{"formula": "BaMoF6", "case": "(11-20) surface slab, ~11 Å thick, indexed on the ordered crystal's axes", "xc": "HSE", "electron affinity [eV]": 5.89}
{"formula": "CsO4Br(0 0 1) surface", "sg": "I4_1/amd", "case": "11.1 Å thick", "xc": "BLYP", "remark": "doubtful: it includes the strain energy of another functional's geometry", "surface energy γ [J/m²]": 0.03}
{"formula": "La2IrRhB2N2", "sg": "P-4m2", "case": "(001) surface, 7.5 Å film", "xc": "optB88-vdW", "near-Fermi-level density of states (DOS, window half-width ≈ 0.2 eV) [states/eV per atom]": 0.304}
{"formula": "In3Ga3PSb5", "sg": "Cm", "case": "cadmium atom occupying an indium lattice site (CdIn) (next to 1 P and 3 Sb), 1/9 substitution", "xc": "r2SCAN+SOC", "remark": "doubtful: it includes the strain energy of another functional's geometry", "substitutional energy [eV]": 0.41}
{"formula": "RbKAuSb", "sg": "P2_1/m", "case": "neutral missing rubidium atom (VRb), 32-atom supercell, elemental reference states", "xc": "MACE-MPA-0 (machine-learned potential)", "E_form [eV]": 0.84}
{"formula": "Ag2CrO2", "sg": "P-3m1", "case": "(10-10) surface, 5.0 Å film", "xc": "HSE12s", "total magnetic moment per atom [Bohr magnetons per atom]": 0.60}
{"formula": "MgAuSb(1 1 0) surface", "sg": "F-43m", "case": "6.8 Å thick", "xc": "r2SCAN+D3(BJ)", "surface energy γ [J/m²]": 0.91}
{"formula": "Hf2TaSSe5", "case": "neutral missing selenium atom (VSe) (site 1 of 5) in a sheet, supercell size: 27 atoms", "xc": "r²SCAN", "height difference Δz between the highest and lowest atoms [Å]": 3.596, "mean radial shift ⟨Δr⟩ of the defect's first neighbours (negative if inward) [Å]": 0.338, "maximum change in position of a host atom [Å]": 0.414}